Simulation summary

| Crystal | Space group | System | Method | Remark | Result |
|---|---|---|---|---|---|
| monoclinic Ni$_4$B$_3$ | C2/c | +3% (100) biaxial strain | DFT (PBE) | - | mean density of states in a window of roughly ±0.4 eV centred on E$_F$ 0.445 states/eV per atom; E$_{strained}$ − E$_{unstrained}$ 14.27 meV/atom; average of the two in-plane principal stresses (tension taken as positive) 8.618 GPa |
| hexagonal W$_5$Mo$_2$N$_7$ | P$\bar{6}$m2 | [0001] axis strained uniaxially by -1% | DFT (PBEsol) | - | mean density of states in a window of roughly ±0.4 eV centred on E$_F$ 0.515 states/eV per atom; E$_{strained}$ − E$_{unstrained}$ 1.742 meV/atom; uniaxial stress (+ tensile, − compressive) -5.426 GPa |
| monoclinic ZrTi$_3$Ge$_4$Si$_4$ | C2 | - | DFT (PBEsol) | - | mean density of states in a window of roughly ±0.4 eV centred on E$_F$ 0.360 states/eV per atom |
| C14 Laves phase NbFe$_2$ | P6$_3$/mmc | -4.5% (0001) biaxial strain | DFT-LDA | doubtful | mean density of states in a window of roughly ±0.4 eV centred on E$_F$ 1.264 states/eV per atom; DOS spin polarization near E$_F$ 8.19 %; highest spin magnetic moment among all atomic sites 0.615 Bohr magnetons |
| monoclinic VSiC$_2$ | Pm | - | DFT (PBEsol) | - | mean density of states in a window of roughly ±0.4 eV centred on E$_F$ 0.299 states/eV per atom |
| orthorhombic CdTe$_5$ | Pmna | - | r²SCAN+D4 | - | mean density of states in a window of roughly ±0.4 eV centred on E$_F$ 0.433 states/eV per atom |
| trigonal Ni$_5$Cu$_3$In$_4$ | P3m1 | [0001] axis strained uniaxially by +1% | DFT-LDA | - | mean density of states in a window of roughly ±0.4 eV centred on E$_F$ 0.551 states/eV per atom |
| trigonal As$_3$Ga$_3$N$_4$Sb$_2$ | P3m1 | at 3 gigapascals | DFT-LDA | - | mean density of states in a window of roughly ±0.4 eV centred on E$_F$ 0.338 states/eV per atom |
| spinel iron thiochromite | - | - | DFT (PBEsol) | not the ground state; doubtful | mean density of states in a window of roughly ±0.4 eV centred on E$_F$ 0.715 states/eV per atom; DOS spin polarization near E$_F$ -47.34 % |
| orthorhombic TaW$_3$O$_8$ | Pmmm | - | DFT (PBE) | - | mean density of states in a window of roughly ±0.4 eV centred on E$_F$ 0.393 states/eV per atom |
| trigonal Zr$_3$Mo$_2$AlN$_6$ | P3m1 | under uniaxial strain of +3% in the [0001] direction, other dimensions fixed | r²SCAN+SOC | - | mean density of states in a window of roughly ±0.4 eV centred on E$_F$ 0.338 states/eV per atom |
| tungsten molybdenum rhenium selenide (WMo2ReSe8) | P-6m2, #187 | - | DFT (PBE) | - | mean density of states in a window of roughly ±0.4 eV centred on E$_F$ 0.258 states/eV per atom |
| TaWMo2Si8 | Pmmm | +0.75% biaxial strain in the (100) plane | SCAN | - | mean density of states in a window of roughly ±0.4 eV centred on E$_F$ 0.200 states/eV per atom |
| trigonal HfTi$_5$N$_6$ | P$\bar{3}$1m | - | r²SCAN+SOC | - | mean density of states in a window of roughly ±0.4 eV centred on E$_F$ 0.422 states/eV per atom |
| trigonal AuPdSn$_2$ | P$\bar{3}$1m | at 4 gigapascals | DFT (PBEsol) | doubtful | mean density of states in a window of roughly ±0.4 eV centred on E$_F$ 0.341 states/eV per atom |
| trigonal Cu$_6$SeS$_5$ | P3m1 | shear strain of +1.5% between the [0001] and [1$\bar{1}$00] directions | DFT (PBEsol) | - | mean density of states in a window of roughly ±0.4 eV centred on E$_F$ 0.307 states/eV per atom; E$_{strained}$ − E$_{unstrained}$ 0.124 meV/atom; shearing stress (τ) 0.171 GPa |
| orthorhombic TaVS$_5$ | Pmm2 | at 6 gigapascals | DFT (PBE) | doubtful | mean density of states in a window of roughly ±0.4 eV centred on E$_F$ 0.579 states/eV per atom; DOS spin polarization near E$_F$ 33.47 %; highest spin magnetic moment among all atomic sites 1.112 Bohr magnetons |
| TaNbSeSTe2 | P3m1 | at 8 GPa | MS2 | - | mean density of states in a window of roughly ±0.4 eV centred on E$_F$ 0.770 states/eV per atom |
| orthorhombic ordered Zr$_{0.25}$Ti$_{0.75}$N | Cmmm | [100] axis strained uniaxially by +3% | DFT (PBE) | - | mean density of states in a window of roughly ±0.4 eV centred on E$_F$ 0.416 states/eV per atom; E$_{strained}$ − E$_{unstrained}$ 10.87 meV/atom; uniaxial stress (+ tensile, − compressive) 11.16 GPa |
| orthorhombic Ti$_2$V$_4$TaNbSi$_8$ | Amm2 | - | DFT-LDA | - | mean density of states in a window of roughly ±0.4 eV centred on E$_F$ 0.624 states/eV per atom |
| tetragonal Fe$_2$PtNi$_9$ | P4/mmm | [100] axis strained uniaxially by -2% | DFT (PBE) | - | mean density of states in a window of roughly ±0.4 eV centred on E$_F$ 1.091 states/eV per atom; DOS spin polarization near E$_F$ -54.33 %; highest spin magnetic moment among all atomic sites 2.891 Bohr magnetons; E$_{strained}$ − E$_{unstrained}$ 2.131 meV/atom; uniaxial stress (+ tensile, − compressive) -2.853 GPa |
| orthorhombic Pd$_6$Li$_6$Zn$_2$SnGe | Fmm2 | - | DFT-LDA | - | mean density of states in a window of roughly ±0.4 eV centred on E$_F$ 0.393 states/eV per atom |
| monoclinic Si$_8$C$_3$Ge$_5$ | Pm | - | GFN1-xTB (tight binding) | - | mean density of states in a window of roughly ±0.4 eV centred on E$_F$ 0.275 states/eV per atom |
| monoclinic B$_2$NAs | Pm | - | r²SCAN+D4 | - | mean density of states in a window of roughly ±0.4 eV centred on E$_F$ 0.111 states/eV per atom |